DFT results

1. amorphous SiO2 with 4.1 OH per nm², reaction [C2H3O2]* + Ru(EtCp)(dmpd) → dmpd* + [C2H3O2]Ru(EtCp)* (Ru(EtCp)(dmpd) = (2,4-dimethylpentadienyl)(ethylcyclopentadienyl)ruthenium) at a full inhibitor layer of acetic acid (bound by AcOH + OH* → C2H3O2* + H2O; 3.4 per nm²), 1.45 nm² cell: HSE06-D3(BJ)//r2SCAN+rVV10 (remark: not checked against measurements; a higher saddle may lie on the way; from a constrained structure, not a true saddle; one patch of a glass that a learned potential made; the slab has a lower form) apparent activation energy relative to the separated reactants 2.36 eV
2. clean Cu(111) surface, reaction Hf(NEtMe)4 → C12H31HfN4* + H* (by C-H scission; Hf(NEtMe)4 = tetrakis(ethylmethylamido)hafnium) at a full inhibitor layer of butanethiol (bound by BuSH → C4H9S* + ½ H2; 6.1 per nm²), 1.48 nm² surface unit cell: rev-vdW-DF2//r2SCAN+rVV10 (remark: not checked against measurements; a surface atom is drawn up, over an unknown barrier; from a constrained structure, not a true saddle) apparent activation energy relative to the separated reactants 2.88 eV, energy barrier with respect to the adsorbed state 3.41 eV, E_TS(inhibited) − E_TS(uninhibited), each at its best site 3.64 eV
3. beta-Si3N4 (0001) surface, 6.0 NH2/nm² + 6.0 NH/nm², reaction N-H* + HfBr4 → N-HfBr3* + HBr (first ligand exchange), surface cell area 1.50 nm²: RPBE//r2SCAN+rVV10 (remark: r2SCAN+rVV10 missed its lab check on barriers; a lower path may exist) TS energy vs. separated reactants 1.04 eV, reverse activation energy from an intermediate 0.46 eV
4. clean W(110) surface, reaction Ru(tmm)(CO)3 → C7H5O3Ru* + H* (by C-H scission; Ru(tmm)(CO)3 = tricarbonyl(trimethylenemethane)ruthenium) at a full inhibitor layer of acetic acid (bound by AcOH → C2H3O2* + ½ H2; 7.4 per nm²), less one molecule per cell,, 1.48 nm² surface unit cell: rev-vdW-DF2//r2SCAN+rVV10 (remark: not checked against measurements; a lower path may exist) apparent activation energy relative to the separated reactants 2.99 eV, energy barrier with respect to the adsorbed state 3.25 eV, E_TS(inhibited) − E_TS(uninhibited), each at its best site 7.99 eV
5. non-crystalline HfO2 with 6.7 surface OH groups per square nanometer, reaction O-H* + Ru(tmm)(CO)3 → O-Ru(CO)3(tmm·H)* (Ru(tmm)(CO)3 = tricarbonyl(trimethylenemethane)ruthenium) at a full inhibitor layer of aniline (bound by aniline + OH* → C6H6N* + H2O; 4.2 per nm²), less one molecule per cell,, 1.19 nm² surface unit cell: ωB97M-V//r2SCAN+rVV10 (remark: not checked against measurements; one patch of a glass that a learned potential made) apparent activation energy relative to the separated reactants 2.43 eV, energy barrier with respect to the adsorbed state 3.12 eV, E_TS(inhibited) − E_TS(uninhibited), each at its best site 1.88 eV, energy of the adsorbed products relative to the separated reactants 0.87 eV
6. amorphous Al2O3 with 7.2 OH per nm², reaction O-H* + Mo(NtBu)2(NMe2)2 → O-Mo(NtBu)2(NMe2)* + HNMe2 (Mo(NtBu)2(NMe2)2 = bis(tert-butylimido)bis(dimethylamido)molybdenum) at a full inhibitor layer of aniline (bound by aniline + OH* → C6H6N* + H2O; 4.5 per nm²), 1.11 nm² cell: ωB97M-V//r2SCAN+rVV10 (remark: not checked against measurements; a surface atom is drawn up, over an unknown barrier; from a constrained structure, not a true saddle; one patch of a glass that a learned potential made; the slab has a lower form) apparent activation energy relative to the separated reactants 9.08 eV, E_TS(inhibited) − E_TS(uninhibited), each at its best site 10.33 eV
7. clean Ru(0001) surface, reaction RuO4 → RuO3* + O* at a full inhibitor layer of 3-hexyne (bound by hexyne → C6H9* + ½ H2; 3.2 per nm²), less one molecule per cell,, 1.57 nm² surface unit cell: optB88-vdW//r2SCAN+rVV10 (remark: not checked against measurements; from a constrained structure, not a true saddle) apparent activation energy relative to the separated reactants -3.03 eV, energy barrier with respect to the adsorbed state 0.41 eV, E_TS(inhibited) − E_TS(uninhibited), each at its best site 1.53 eV
8. clean TiN(100), reaction RuCp2 → C10H9Ru* + H* (by C-H scission, on the surface's metal atoms; RuCp2 = bis(cyclopentadienyl)ruthenium) at a full inhibitor layer of 3-hexyne (bound by hexyne → C6H9* + ½ H2; 2.8 per nm²), 1.78 nm² surface unit cell: r2SCAN+rVV10 (remark: not checked against measurements; a higher saddle may lie on the way; an unconfirmed saddle) apparent activation energy relative to the separated reactants 2.23 eV, E_TS(inhibited) − E_TS(uninhibited), each at its best site 1.49 eV